The neutral V(Hf) defect in a sheet of HfSSe (cell size N_atoms = 36) was studied in PW91, where its E_vac − E_VBM equals 6.29 eV.

Within PBEsol, Ge3Ni2PdPtSi (Pm) is found to have a mean nearest-neighbour (NN) distance of silicon for a coordination number of 8 of 2.530 Å and a mean nearest-neighbour (NN) distance of germanium for a coordination number of 8 of 2.588 Å.

Within vdW-DF-cx, the GeO4Si(010) surface (P21/c) (8.6 Å thick film) is found to have an EA of 5.51 eV.

Within PBE, the trigonal tellurium(0001) surface (15.9 Å thick film) is found to have a work function Φ of 4.47 eV. As measured, Te (hexagonal, P3121) has a work function of 4.95 eV.